Q: What does v2-sregTM give for Pt₂TiSe₄Te₂ in P-3m1?
A: The net spin moment is 0.03 Bohr magnetons per atom.

Q: What does HSE06 hybrid DFT give for Fe₂O₅ in C2/m (fixed Ru₂O₅ cell)?
A: The net spin moment is 1.14 Bohr magnetons per atom.

Q: What does HSE06 hybrid DFT give for Ni₃CoFe₂ in P2/m (fixed Fe₂CoPt₃ cell) (remark: doubtful: the cell isn't fully relaxed)?
A: The net spin moment is 1.87 Bohr magnetons per atom.

Q: What does PBEsol+U give for VNbCuO₆ in P1?
A: The net spin moment is 0.11 Bohr magnetons per atom.

Q: What does DFT (PBEsol) give for NiCoIrTa in I-4m2 (fixed TaIrPtNi cell)?
A: The net spin moment is 0.27 Bohr magnetons per atom.

Task: estimate the HSE06 hybrid DFT result for Co₃Ge in Pm-3m.
Answer: net spin moment 1.25 Bohr magnetons per atom

Task: estimate the DFT-LDA result for VMn3In2C2 in P3m1.
Answer: net spin moment 0.80 Bohr magnetons per atom

Task: estimate the MVS result for CdZnPt₈Co₂ in I4/mmm (at a pressure of 10 GPa).
Answer: net spin moment 0.50 Bohr magnetons per atom